Computed values

GFN1-xTB (tight binding) run on HfSi3C4 [Amm2, no. 38] finished: lowest optical phonon at the zone centre (negative if imaginary) = 104.7 cm⁻¹
MACE-MPA-0 (machine-learned potential) run on NaNdTa2O6 [Fm-3m, no. 225] finished: lowest optical phonon at the zone centre (negative if imaginary) = -167.0 cm⁻¹
MACE-MPA-0 (machine-learned potential) run on Ru2Al2Co [R3m, no. 160] finished: lowest optical phonon at the zone centre (negative if imaginary) = 81.82 cm⁻¹
GGA-PBEsol run on Mg3Cu4Al [I4/mmm, no. 139] finished: lowest optical phonon at the zone centre (negative if imaginary) = 55.65 cm⁻¹
HSE06+D3(BJ) run on C8H18N2O4 [C2/m, no. 12] finished: lowest optical phonon at the zone centre (negative if imaginary) = -105.8 cm⁻¹
r2SCAN meta-GGA run on RhCo3Ni2Al6 [I4/mmm, no. 139] (remark: doubtful) finished: lowest optical phonon at the zone centre (negative if imaginary) = 150.2 cm⁻¹
HSE06 hybrid DFT run on NaBrF6 [R-3m, no. 166] finished: lowest optical phonon at the zone centre (negative if imaginary) = -84.14 cm⁻¹
EAM (force field) run on Ti2Cu7 [C2/m, no. 12] finished: lowest optical phonon at the zone centre (negative if imaginary) = 73.54 cm⁻¹